Calculated properties

MACE-MPA-0 (machine-learned potential) run on Hf2NiCu3Al2 [P3m1, no. 156] finished: bulk modulus B0 = 143 GPa
PBEsol run on Ti4MnSe8 [F-43m] finished: bulk modulus B0 = 54 GPa
SevenNet-0+D3(BJ) (machine-learned potential) run on ordered Bi2Te0.5Se2.5 [Cm, no. 8] finished: bulk modulus B0 = 37 GPa
PET-OMat-S (machine-learned potential) run on KMgZn3Bi3 [R3m, no. 160] finished: bulk modulus B0 = 22 GPa